{"compound": "amorphous oxide of In and Zn in the atomic ratio 1:1", "system": "O atom (bonded to 1 In and 3 Zn; to 1 In and 2 Zn without the defect; 3.44 Å from the defect) at interstitial H (charge -1; as a hydroxyl; nearest metals Zn at 2.5 Å, In at 2.6 Å, In at 2.8 Å, Zn at 2.8 Å and In at 3.5 Å)", "method": "LAK on r2SCAN geometries", "remark": "such values missed their lab check; a learned potential made the glass; it may ionize in a larger cell; metals trap two of the electrons, and in HSE06 such forms are almost never as stable as charge +1; includes a lasting rearrangement of the glass", "quadrupole coupling C_Q of ¹⁷O [MHz]": 2.95}
{"compound": "amorphous In-Ga-Zn oxide (In:Ga:Zn = 3:2:1)", "system": "O atom (bonded to 1 In and 2 Ga; 3.73 Å from the defect) at an O vacancy holding one H (charge -1; as H on metal; the missing O was bonded to 1 In, 1 Ga and 1 Zn; nearest metals In at 1.9 Å, Ga at 2.0 Å, Zn at 2.4 Å, In at 2.5 Å and Ga at 3.0 Å)", "method": "LAK on r2SCAN geometries", "remark": "such values missed their lab check; a learned potential made the glass; it may ionize in a larger cell; metals trap two of the electrons, and in HSE06 such forms are almost never as stable as charge +1; includes a lasting rearrangement of the glass", "quadrupole coupling C_Q of ¹⁷O [MHz]": 4.72}